First-principles data

formula & space group & system & method & remark & result \\
\hline
GdSiO & C2/m & neutral native gadolinium interstitial (Gd_i), 24-atom supercell, referenced to the pure elements & r2SCAN & - & defect formation enthalpy ΔHf 4.76 eV \\
IrAg2F6 & P-31m & - & SevenNet-l3i5 (machine-learned potential) & doubtful: the cell is unstable against strain in DFT & elastic stiffness constant C11 56.93 GPa; elastic stiffness constant C12 47.71 GPa; elastic stiffness constant C13 49.27 GPa; elastic stiffness constant C33 64.88 GPa; elastic stiffness constant C44 -0.89 GPa \\
Fe2CoGe & F-43m & Ru substituting for Ge, 1 in 8 & r2SCAN+rVV10 & - & DOS near EF (about ±0.4 eV) 0.623 states/eV per atom; spin polarization around the Fermi energy -31.79 %; largest local magnetic moment (spin contribution) 2.874 Bohr magnetons \\
Zr4C3O & Cmmm & fluorine incorporated on the oxygen sublattice (F_O), 1 in every 4 substituted & WC & doubtful: it includes the strain energy of another functional's geometry & energy of substitution 1.28 eV \\
Nb4Ta3CN6 & P3m1 & arsenic incorporated on the nitrogen sublattice (As_N) (site 1 of 6), As doping level: 16.7% & GAM & - & DOS near EF (about ±0.4 eV) 0.312 states/eV per atom \\
Al3CuY2 & P3m1 & nickel incorporated on the copper sublattice (Ni_Cu), 1 in every 4 substituted & HSE06 & doubtful: it includes the strain energy of another functional's geometry & energy of substitution 0.01 eV \\
Hf2RuSi2 & C2/m & - & optB88-vdW & doubtful: it includes the strain energy of another functional's geometry & E_form -0.78 eV per atom \\
Ga5InP4As2 & C222 & neutral native gallium interstitial (Ga_i), 24-atom supercell, referenced to the pure elements & PBEsol & - & defect formation enthalpy ΔHf 3.05 eV \\
Al2Ta4CN & P-3m1 & (11-20) slab, thickness t = 7.5 Å & r2SCAN & - & DOS near EF (about ±0.2 eV) 0.555 states/eV per atom \\
GaInNAs & Pmc21 & - & PBEsol & - & calculated E_LUMO − E_HOMO 0.000 eV \\
MgSr2S3 & P-3m1 & - & LDA & - & calculated bandgap energy 2.33 eV \\
Al2In3P4As & Imm2 & (100) slab, thickness t = 8.1 Å & AM05 & - & CBM depth below vacuum 3.84 eV \\
Nb2VW & P4/mmm & neutral V-on-Nb antisite, 32-atom cell & r2SCAN & not the ground state; doubtful & DOS near EF (about ±0.4 eV) 1.220 states/eV per atom \\
CoTaTe2 & P21/c & two-dimensional structure, 2 ML & r2SCAN+rVV10 & - & work function φ 4.53 eV \\
AlB2-type YB2 & - & - & HISS & - & DOS near EF (about ±0.4 eV) 0.224 states/eV per atom \\
AgFr2F6 & Fm-3m & neutral interstitial copper (Cu_i), 36-atom simulation cell & r2SCAN-L & doubtful: the run may have ended in a false, metastable or unconverged electronic or spin state & spin polarization around the Fermi energy -13.49 %; total spin magnetic moment of the cell 0.950 Bohr magnetons; largest local magnetic moment (spin contribution) 1.069 Bohr magnetons \\
ZrTeS4 & C2/m & - & HSE06+D3 & - & unit-cell parameter a 13.60 angstrom; lattice constant b 3.707 angstrom; lattice constant c 6.531 angstrom; density 3.975 g/cm^3; average nearest-neighbor distance 2.577 angstrom; ∠(a, c) of the conventional cell 118.3 degrees \\
InNiRbCl6 & P312 & - & MACE-MPA-0 (machine-learned potential) & - & Voigt–Reuss–Hill shear modulus 8.35 GPa; E_VRH 21.40 GPa; elastic stiffness constant C11 41.63 GPa; elastic stiffness constant C12 16.59 GPa; elastic stiffness constant C13 8.60 GPa; elastic stiffness constant C33 16.15 GPa \\
ZnCu2PdY4 & R-3m & (11-20) slab, thickness t = 4.9 Å & r2SCAN & - & calculated bandgap energy 0.00 eV \\
HgTl4S2 & P-1 & As substituting for S, 1 in 10 & HSE06 & doubtful: it includes the strain energy of another functional's geometry & energy of substitution 1.89 eV \\
CdOsF6 & R-3 & neutral Cd vacancy, 32-atom cell & r2SCAN+rVV10 & doubtful: the run may have ended in a false, metastable or unconverged electronic or spin state & DOS near EF (about ±0.4 eV) 0.234 states/eV per atom; spin polarization around the Fermi energy -100 % \\
PtRuO4 & I41md & neutral vacant ruthenium site (Va_Ru), 24-atom simulation cell & r2SCAN & - & DOS near EF (about ±0.4 eV) 0.477 states/eV per atom \\
AgBO2 & C2/c & (001) slab, thickness t = 5.7 Å & PBEsol & - & calculated smallest direct gap 2.322 eV \\
Cd3BeS4 & I-42m & (100) slab, thickness t = 11.2 Å & LDA & - & valence band maximum below the vacuum level 6.27 eV \\
W5Mo7 & P2/m & neutral W vacancy (site 4 of 4), 24-atom cell & mBEEF & - & DOS near EF (about ±0.4 eV) 0.568 states/eV per atom \\
InAu4Pd & - & (100) slab, ≈9-Å-thick layer, indices in the ordered crystal's lattice basis & HSE06 & - & work function φ 4.92 eV \\
AlIn7Ba2 & P-4m2 & neutral indium-on-aluminum antisite defect (In_Al), 40-atom simulation cell & r2SCAN & - & average outward movement of the atoms coordinating the defect site 0.092 angstrom; greatest distance moved by any host atom 0.096 angstrom \\
TaWS2Se2 & Cm & sheet, 2 layers & LDA & - & DOS near EF (about ±0.2 eV) 0.506 states/eV per atom \\
D022 Al3Ta & - & titanium incorporated on the aluminum sublattice (Ti_Al) (site 1 of 2), 1 in every 27 substituted & LDA & - & DOS near EF (about ±0.4 eV) 0.262 states/eV per atom \\
AlIn2Sr2 & C2/m & (100) slab, thickness t = 10.4 Å & OFR2 & - & work function φ 3.04 eV \\
Al3PtY3Ge2 & P-62m & neutral native platinum interstitial (Pt_i), 27-atom supercell, referenced to the pure elements & SevenNet-l3i5 (machine-learned potential) & - & defect formation enthalpy ΔHf 1.07 eV \\
CuYGdO4 & Cmcm & - & MACE-MPA-0 (machine-learned potential) & - & volume 12.9 Å³/atom \\